First-principles data

crystal & system & functional & remark & initial-state In 1s core-level shift (CLS) from the mean In binding energy in the defect-free film [eV] & initial-state indium 1s core-electron binding energy minus that of the same atom without the defect [eV] \\
\hline
amorphous InGaZnO4 & In atom (bonded to 5 O; 3.93 Å from the defect) at an O vacancy holding one H (charge -1; as H on metal; the missing O was bonded to 1 In and 2 Ga; nearest metals Ga at 1.5 Å, Zn at 1.6 Å, Zn at 2.3 Å, Ga at 2.5 Å and Ga at 3.0 Å) & r²SCAN & not checked against measurements; a learned potential made the glass; metals trap two of the electrons, and in HSE06 such forms are almost never as stable as charge +1; without the cell's charged background, about 0.2 eV higher per unit of positive charge; with the core hole its sign may differ & 0.08 & -0.17 \\